First-principles data

CsNaAsCl6 (P312)
functional: r²SCAN+rVV10 shifted to the HSE06 gap
real part of the refractive index at 589 nm with the electric field perpendicular to c: 1.97
n (E ∥ c, λ = 589 nm): 1.87

YCd3P3 (P63/mmc)
functional: HSE06
theoretical electronic band gap: 1.27 eV

Cu1 La1 O1 P1 (#129)
functional: r²SCAN
number of 3p electrons per phosphorus atom in filled states: 4.0
normalized first moment of the occupied P 3p projected density of states about E_F: -3.06 eV
number of 2p electrons per oxygen atom in filled states: 4.7
normalized first moment of the occupied O 2p projected density of states about E_F: -3.41 eV

Sc1 Zn8 Zr3 (#160)
functional: r²SCAN
volume: 16.6 Å^3/atom